We ran rev-vdW-DF2//r²SCAN+rVV10 on the reaction Ir(acac)2* → Ir(acac)2(g) at the added Ir atom (originally bonded to 3 Ir) on Ir(111) with a single adatom (1.59 nm² surface cell) (remark: not checked against measurements) and found that its desorption energy of the etch product is 3.46 eV.